NbWTi2Si4 (Pmm2) / r2SCAN meta-GGA / density of states within about 0.2 eV of the Fermi level 0.488 states/eV per atom
ZnHg3CdS5 (R3m) / HSE12s+SOC / calculated band gap 1.01 eV